{"compound": "tetragonal As4 Si1 Sn1 Zn2", "space_group": "I-42m", "method": "LDA", "formation enthalpy [eV/atom]": -0.15}
{"compound": "tetragonal Ga2 Sb1 Se4", "space_group": "I4/m", "system": "cell parameters taken from Ga2SbS4", "method": "r²SCAN", "remark": "without LO-TO splitting", "highest Γ-point phonon frequency [cm-1]": 298}